DFT results

crystal & system & method & remark & nuclear quadrupole coupling constant C_Q of ⁷¹Ga [MHz] \\
\hline
non-crystalline InGaZnO4 & Ga atom (bonded to 4 O; 2.93 Å from the defect) at interstitial H (charge +1; as a hydroxyl; nearest metals Zn at 2.4 Å, Zn at 2.5 Å, Zn at 2.5 Å, In at 2.7 Å and Ga at 2.9 Å) & HSE06 on r²SCAN geometries & such values missed their lab check; a learned potential made the glass & 22.1 \\